Formula  Symmetry  System  Theory  Remark  Result
ordered Mg0.5Zn0.5In  R-3m, No. 166  in the AgZnIn2 lattice  HSE06  doubtful: the k-mesh, or the interpolation on it, may be too coarse  density of electronic states g(E) within roughly 0.2 eV on either side of the Fermi level 0.301 states/eV per atom; average band velocity magnitude at E_F 12.61 10⁵ m/s
intermetallic Ni5In3  Cmmm, No. 65  -  HSEsol  doubtful: the k-mesh, or the interpolation on it, may be too coarse  density of electronic states g(E) within roughly 0.2 eV on either side of the Fermi level 0.415 states/eV per atom
intermetallic Hf2MoIn  P4/mmm, No. 123  -  PBEsol  -  density of electronic states g(E) within roughly 0.2 eV on either side of the Fermi level 0.559 states/eV per atom; average band velocity magnitude at E_F 4.281 10⁵ m/s; G_VRH 59.24 GPa; isotropic Young's modulus in the Voigt–Reuss–Hill (VRH) scheme 155.1 GPa; elastic stiffness coefficient c11 225.8 GPa; elastic stiffness coefficient c12 102.9 GPa
La3Cu2Sn4  C2/m  +2% biaxial strain in the (100) plane  PBEsol  -  density of electronic states g(E) within roughly 0.2 eV on either side of the Fermi level 0.414 states/eV per atom; E(ε) − E(0) 9.314 meV/atom; average in-plane normal stress (+ tensile, − compressive) 2.820 GPa
calcium tantalum cobalt silicide (Ca2TaCo4Si3)  P-4m2, No. 115  -  r2SCAN  -  density of electronic states g(E) within roughly 0.2 eV on either side of the Fermi level 0.664 states/eV per atom; G_VRH 61.43 GPa; isotropic Young's modulus in the Voigt–Reuss–Hill (VRH) scheme 159.1 GPa; elastic stiffness coefficient c11 199.7 GPa; elastic stiffness coefficient c12 116.1 GPa; elastic stiffness coefficient c13 92.00 GPa
Ti6CrSb2  Amm2  +2% uniaxial strain along [001], other dimensions held  r2SCAN  -  density of electronic states g(E) within roughly 0.2 eV on either side of the Fermi level 1.005 states/eV per atom
titanium antimonide (Ti2Sb)  P6_3/mmc, No. 194  -  r2SCAN  -  density of electronic states g(E) within roughly 0.2 eV on either side of the Fermi level 1.194 states/eV per atom
intermetallic PtIn4  Im-3m, No. 229  -  optB86b-vdW  doubtful  density of electronic states g(E) within roughly 0.2 eV on either side of the Fermi level 0.571 states/eV per atom
BaCaSnBiO6  F-43m, No. 216  in the BaSrSnBiO6 lattice  HSE06  -  density of electronic states g(E) within roughly 0.2 eV on either side of the Fermi level 0.095 states/eV per atom
intermetallic BaZnGa2In  I-4m2, No. 119  -  PBEsol+D3  -  density of electronic states g(E) within roughly 0.2 eV on either side of the Fermi level 0.324 states/eV per atom
L10 VIr  P4/mmm, No. 123  -  WC+SOC  -  density of electronic states g(E) within roughly 0.2 eV on either side of the Fermi level 1.119 states/eV per atom; average band velocity magnitude at E_F 4.226 10⁵ m/s
titanium molybdenum selenide (TiMoSe4)  P2/m, No. 10  -  HSE06  -  density of electronic states g(E) within roughly 0.2 eV on either side of the Fermi level 0.267 states/eV per atom